DFT results

Q: What does r²SCAN give for an Ag atom inserted into amorphous SiO2 (EF halfway between the valence and conduction band edges) (remark: not checked against measurements; a learned potential made the glass)?
A: The preferred charge state is 1 e.

Task: estimate the optB88-vdW//r²SCAN+rVV10 result for the reaction Hf(NEtMe)4 → Hf(NEtMe)3* + NEtMe* (Hf(NEtMe)4 = tetrakis(ethylmethylamido)hafnium) at a full inhibitor layer of butylphosphonic acid (bound by BuPO3H2 → PC4H10O3* + ½ H2; 5.4 per nm²) on clean W(110) surface (1.48 nm² periodic slab model) (remark: not checked against measurements; a surface atom is drawn up, over an unknown barrier; its electronic state is in doubt; the inhibitors move aside, over an unknown barrier; the top may be a constrained point on the way into the layer).
Answer: ΔETS (vs. separated reactants) 8.70 eV and ΔETS, inhibited minus uninhibited surface, each at its best site 11.38 eV

Q: What does r²SCAN+rVV10 give for a shorted metal-ferroelectric-metal structure of Pca2_1 Hf0.5Zr0.5O2(111) with Ru(0001) as top and bottom electrodes (6 cation planes thick, ordered alloy, hcp Ru strained to fit the film, abrupt single-domain model, polarization counted from cubic fluorite, with Y in place of all the outermost cations and 1/2 O removed for each outermost cation at its top interface, polarized toward the top interface) (remark: not checked against measurements)?
A: The change in electron barrier height at the top interface relative to the stoichiometric interface is 0.03 eV.

Task: estimate the ωB97M-V/C-PCM//B3LYP-D4 result for the aqueous cleavage of the Si-O bond of Si(OH)3-OSO2OH (a cluster model of SiO2 in sulfuric acid) by water (helped by H3PO4) (3 further explicit waters, etchant at 1 mol/L, associative path) (remark: this method missed its lab check).
Answer: ΔG of the reactant complex vs. separated reactants (25 °C) -19.9 kJ mol⁻¹, relative Gibbs energy of TS1 (Si-O formation, 25 °C, separated reactants taken as zero) 24.1 kJ mol⁻¹, free energy of the adduct intermediate relative to the isolated reactants at 25 °C 11.1 kJ mol⁻¹, Gibbs free energy of TS2 (Si–O bond cleavage with H transfer) relative to the separated reactants at 25 °C 4.3 kJ mol⁻¹ and free energy of the product complex with respect to the isolated reactants at 25 °C -23.2 kJ mol⁻¹